| Compound | Symmetry | Theory | Result |
|---|---|---|---|
| Cs2TlInF6 | C2/m | HSE06 | computed direct gap Eg^dir 5.95 eV |
| BaZn2P2 | #139 | HSEsol | computed direct gap Eg^dir 0.78 eV; ρ_calc 5.29 g/cm³; formation energy with respect to competing phases 26 meV atom⁻¹ |